| crystal | space group | measured | theory | remark | result |
|---|---|---|---|---|---|
| Cs2H2SeSO8 | Pc | - | PBEsol | - | density 3.560 g/cm³; mean distance to the nearest neighbour 1.604 Å; lattice constant a 8.266 Å; lattice constant b 5.927 Å; lattice constant c 11.18 Å; β of the conventional cell 120.3 ° |
| monoclinic Al₄P₂SbAs | Pm, no. 6 | - | PBEsol | - | density 3.292 g/cm³; mean distance to the nearest neighbour 2.419 Å; mean distance from As to its 4 nearest neighbours 2.464 Å; mean distance from Sb to its 4 nearest neighbours 2.582 Å |
| orthorhombic SnPb₃Ge₄ | Amm2, no. 38 | - | PBE | - | density 6.564 g/cm³; mean distance to the nearest neighbour 2.745 Å; lattice constant a 4.513 Å; lattice constant b 9.033 Å; lattice constant c 12.79 Å; mean distance from Pb to its 4 nearest neighbours 2.780 Å |
| orthorhombic Nb₂WTaMo | Amm2, no. 38 | - | r2SCAN | - | density 12.63 g/cm³; mean distance to the nearest neighbour 2.762 Å; lattice constant a 3.228 Å; lattice constant b 4.549 Å; lattice constant c 23.15 Å; mean distance from Mo to its 8 nearest neighbours 2.777 Å |
| tetragonal In₄AlGa₃Sb₈ | I4̄m2, no. 119 | - | PBEsol | - | density 5.480 g/cm³; mean distance to the nearest neighbour 2.707 Å; lattice constant a 8.929 Å; lattice constant c 12.69 Å; mean distance from Al to its 4 nearest neighbours 2.686 Å; mean distance from Ga to its 4 nearest neighbours 2.675 Å |
| monoclinic Tl₃AsSeS₂ | Cm, no. 8 | - | PBEsol | - | density 7.507 g/cm³; mean distance to the nearest neighbour 2.596 Å; lattice constant a 6.986 Å; lattice constant b 10.11 Å; lattice constant c 5.884 Å; β of the conventional cell 117.8 ° |
| monoclinic HfGeO₄ | P2₁/c, no. 14 | - | PBEsol | - | density 8.047 g/cm³; mean distance to the nearest neighbour 1.921 Å; lattice constant a 5.504 Å; lattice constant b 4.633 Å; lattice constant c 5.487 Å; β of the conventional cell 111.6 ° |
| monoclinic Ge₂BiSbTe₅ | Cm, no. 8 | - | PBEsol | - | density 6.750 g/cm³; mean distance to the nearest neighbour 2.851 Å; lattice constant a 13.44 Å; lattice constant b 6.040 Å; lattice constant c 9.468 Å; β of the conventional cell 134.5 ° |
| CrMo | Pm-3m | - | PBE | doubtful | density 8.953 g/cm³; mean distance to the nearest neighbour 2.612 Å; mean distance from Cr to its 8 nearest neighbours 2.612 Å; mean distance from Mo to its 8 nearest neighbours 2.612 Å |
| cubic Ge₅C₃ | P4̄3m, no. 215 | - | r2SCAN | - | density 5.765 g/cm³; mean distance to the nearest neighbour 2.084 Å; lattice constant a 4.863 Å; mean distance from C to its 4 nearest neighbours 2.059 Å; mean distance from Ge to its 4 nearest neighbours 2.140 Å |
| tetragonal CaMgH₄ | I4₁md, no. 109 | - | PBEsol | - | density 1.512 g/cm³; mean distance to the nearest neighbour 1.980 Å; lattice constant a 6.736 Å; lattice constant c 6.621 Å; mean distance from Mg to its 6 nearest neighbours 1.993 Å; mean distance from Ca to its 6 nearest neighbours 2.194 Å |
| Y3ThP8 | Pm | - | PBEsol | - | density 5.451 g/cm³; mean distance to the nearest neighbour 2.635 Å; lattice constant a 6.535 Å; lattice constant b 3.629 Å; lattice constant c 9.591 Å; β of the conventional cell 90.62 ° |
| monoclinic InGa₂AlO₆ | Cm, no. 8 | - | PBEsol | - | density 5.586 g/cm³; mean distance to the nearest neighbour 1.858 Å; lattice constant a 12.53 Å; lattice constant b 3.110 Å; lattice constant c 5.904 Å; β of the conventional cell 102.9 ° |
| triclinic Cd₄ZnHgSSe₅ | P1, no. 1 | - | r2SCAN | - | density 5.799 g/cm³; mean distance to the nearest neighbour 2.546 Å; lattice constant a 8.155 Å; lattice constant b 8.517 Å; lattice constant c 10.98 Å; mean distance from Hg to its 4 nearest neighbours 2.675 Å |
| GeScBiSe2Te2 | Pmm2 | - | PBE | - | density 5.806 g/cm³; mean distance to the nearest neighbour 2.748 Å; lattice constant a 5.820 Å; lattice constant b 5.920 Å; lattice constant c 12.28 Å; mean distance from Sc to its 6 nearest neighbours 2.890 Å |
| monoclinic Ti₅Ni₂PdSi₈ | Pm, no. 6 | - | PBEsol | - | density 5.155 g/cm³; mean distance to the nearest neighbour 2.422 Å; lattice constant a 6.248 Å; lattice constant b 3.685 Å; lattice constant c 9.660 Å; β of the conventional cell 94.92 ° |
| SnSi3Ge4 | P-43m | - | PBEsol | - | density 4.478 g/cm³; mean distance to the nearest neighbour 2.441 Å; lattice constant a 5.677 Å; mean distance from Si to its 4 nearest neighbours 2.423 Å; mean distance from Sn to its 4 nearest neighbours 2.572 Å |
| monoclinic In₃Ga₃P₅Sb | Pm, no. 6 | - | PBE | - | density 4.592 g/cm³; mean distance to the nearest neighbour 2.474 Å; lattice constant a 7.183 Å; lattice constant b 4.133 Å; lattice constant c 10.11 Å; β of the conventional cell 90.56 ° |
| trigonal CdZn₅S₅O | P3m1, no. 156 | - | LDA | - | density 4.710 g/cm³; mean distance to the nearest neighbour 2.223 Å; lattice constant a 3.702 Å; lattice constant c 18.28 Å; mean distance from O to its 4 nearest neighbours 2.114 Å; mean distance from S to its 4 nearest neighbours 2.313 Å |
| monoclinic SnSiGe₄N₈ | Pm, no. 6 | - | PBEsol | - | density 5.180 g/cm³; mean distance to the nearest neighbour 1.824 Å; lattice constant a 7.977 Å; lattice constant b 3.106 Å; lattice constant c 8.101 Å; β of the conventional cell 118.7 ° |
| monoclinic Zn₆TeS₂Se₃ | C2, no. 5 | - | PBEsol | - | density 5.134 g/cm³; mean distance to the nearest neighbour 2.381 Å; lattice constant a 12.55 Å; lattice constant b 5.610 Å; lattice constant c 7.948 Å; β of the conventional cell 108.4 ° |
| hexagonal Mn₃Pd₃SiGe₂ | P6̄2m, no. 189 | - | LDA | - | density 8.873 g/cm³; mean distance to the nearest neighbour 2.460 Å; lattice constant a 6.469 Å; lattice constant c 3.395 Å; mean distance from Ge to its 9 nearest neighbours 2.549 Å; mean distance from Si to its 9 nearest neighbours 2.449 Å |
| monoclinic Cs₂Hg₂Sb₂SeS₅ | Cm, no. 8 | - | LDA | - | density 5.688 g/cm³; mean distance to the nearest neighbour 2.662 Å; lattice constant a 14.99 Å; lattice constant b 4.085 Å; lattice constant c 10.96 Å; β of the conventional cell 90.36 ° |
| rhombohedral BiSbI₆ | R3̄, no. 148 | - | PBE+D3(BJ) | - | density 5.489 g/cm³; mean distance to the nearest neighbour 3.042 Å; lattice constant a 7.460 Å; lattice constant c 41.14 Å; mean distance from Bi to its 6 nearest neighbours 3.093 Å; mean distance from Sb to its 6 nearest neighbours 3.038 Å |
| PdPtAs4 | P21/c | - | r2SCAN | - | density 9.161 g/cm³; mean distance to the nearest neighbour 2.449 Å; lattice constant a 6.019 Å; lattice constant b 6.018 Å; lattice constant c 6.017 Å; β of the conventional cell 90.12 ° |
| cubic Si₇Ge | P4̄3m, no. 215 | - | r2SCAN | - | density 2.723 g/cm³; mean distance to the nearest neighbour 2.367 Å; lattice constant a 5.476 Å; mean distance from Si to its 4 nearest neighbours 2.368 Å; mean distance from Ge to its 4 nearest neighbours 2.396 Å |
| Cd4SnSiO8 | F-43m | - | PBEsol | - | density 6.685 g/cm³; mean distance to the nearest neighbour 1.947 Å; lattice constant a 8.962 Å; mean distance from Sn to its 4 nearest neighbours 1.966 Å; mean distance from Si to its 4 nearest neighbours 1.682 Å |
| trigonal Ta₃Nb₃C₂N | P3, no. 143 | - | r2SCAN | - | density 11.54 g/cm³; mean distance to the nearest neighbour 2.170 Å; lattice constant a 5.378 Å; lattice constant c 4.937 Å; mean distance from N to its 6 nearest neighbours 2.169 Å; mean distance from C to its 6 nearest neighbours 2.183 Å |
| orthorhombic SnSiO₄ | Fmmm, no. 69 | - | r2SCAN | - | density 2.557 g/cm³; mean distance to the nearest neighbour 1.707 Å; lattice constant a 5.535 Å; lattice constant b 13.24 Å; lattice constant c 14.94 Å; mean distance from Sn to its 4 nearest neighbours 1.902 Å |
| triclinic Cu₂In₂STe₂Se | P1, no. 1 | - | PBE | - | density 5.535 g/cm³; mean distance to the nearest neighbour 2.468 Å; lattice constant a 5.999 Å; lattice constant b 6.003 Å; lattice constant c 7.358 Å; mean distance from Se to its 4 nearest neighbours 2.570 Å |
| tetragonal GeBi₂Te₄ | I4̄m2, no. 119 | GeBi2Te4 (trigonal, R-3m): density 7.512 g/cm³ (calculated from X-ray cell) | r2SCAN | - | density 7.065 g/cm³; mean distance to the nearest neighbour 3.046 Å; lattice constant a 6.205 Å; lattice constant c 12.22 Å; mean distance from Bi to its 6 nearest neighbours 3.114 Å |
| tetragonal BaSrLa₂Cu₂B₂O₁₀ | P4, no. 75 | - | PBEsol | - | density 5.999 g/cm³; mean distance to the nearest neighbour 1.840 Å; lattice constant a 5.485 Å; lattice constant c 7.465 Å; mean distance from Ba to its 8 nearest neighbours 2.829 Å; mean distance from Sr to its 8 nearest neighbours 2.745 Å |